Computed values

Compound	Space group	System	Theory	Remark	Result
rhombohedral Mo3 N2(10-11) slab	R-3c	8.3 Å slab	HSE03	doubtful: it includes the strain energy of another functional's geometry	E$_{surf}$ 2.28 J/m^2
rhombohedral Hf2 P1 Se1	R3m	substitutional As on the P site (AsP), x_As = 25%	SCAN+rVV10	-	density of states within about 0.4 eV of the Fermi energy 0.551 states/eV per atom
monoclinic In1 Mg3 Pd1(100) slab	C2/m	10.2 Å slab	DFT (LDA)	-	WF 3.25 eV
tetragonal ScOF (scandium oxide fluoride)	P4$_{1}$2$_{1}$2	substitutional S on the O site (SO), site fraction 1/16	DFT (PBEsol)	doubtful: the cell isn't fully relaxed	ΔE$_{sub}$ 4.09 eV
BaMnP2S8	P-3	-	MACE-MPA-0 (machine-learned potential)	-	lowest optical-branch frequency at the BZ center (negative for an imaginary mode) 55.24 cm^-1
Mg6AuZn	I4/mmm	(100) surface, 4.6 Å film	DFT (r2SCAN)	-	⟨d$_{NN}$⟩ 2.865 Å; geometric slab thickness excluding atomic radii 3.163 Å; minimum distance between any two atoms 2.749 Å
BaSrTe2	P4/mmm	(110) surface, 10.2 Å film	hybrid DFT (HSE06)	-	⟨d$_{NN}$⟩ 3.375 Å; geometric slab thickness excluding atomic radii 7.067 Å; minimum distance between any two atoms 3.261 Å
orthorhombic Au1 In1 Te2	Pccm	atomically thin sheet, number of layers: 4	r2SCAN+D3(BJ)	-	ionization potential 5.45 eV
tetragonal Mg1 Ni1 Y2	P4/mmm	-	PET-OMat-S (machine-learned potential)	-	stiffness matrix element C44 34.96 GPa; Poisson's ratio ν$_{H}$ in the Hill approximation 0.287
wurtzite zinc monoselenide	P6$_{3}$mc	substitutional Ge on the Se site (GeSe), site fraction 1/18	hybrid DFT (HSE06)	-	a 4.018 Å; lattice constant c 6.669 Å; ⟨d$_{NN}$⟩ (dopant site, 4-fold coordination) 2.530 Å; ΔV/V (per-atom volumes) 0.546 %
tetragonal As1 Mn1 Pd1 Pt4	P4/mmm	neutral vacant Pd site (VPd), 28-atom supercell	r2SCAN-L	-	density of states within about 0.4 eV of the Fermi energy 0.398 states/eV per atom; spin polarization near the Fermi level 25.20 %; net spin magnetic moment per cell 18.26 Bohr magnetons; maximum site-projected spin moment 4.074 Bohr magnetons
cubic Ag1 In1 Pd1 Zn1(110) slab	F-43m	6.8 Å slab	GAM	-	density of states within about 0.2 eV of the Fermi energy 0.440 states/eV per atom